## PbCl₂ (lead chloride), two-dimensional structure
RPBE results
electron affinity (EA): 4.17 eV

## Cu3Au-type Rh₃Hf
LAK results
enthalpy of formation: -0.76 eV/atom

## Mo₃WS₈, two-dimensional structure, +4.5% uniaxial strain along a shortest lattice vector
PBE results
E_vac − E_VBM: 5.74 eV

## CPb₃ (P4̄m2, No. 115)
PET-MAD-S 1.6 (machine-learned potential) results
wavenumber of the lowest-lying optical phonon at the Brillouin zone centre (negative if imaginary): 25.75 1/cm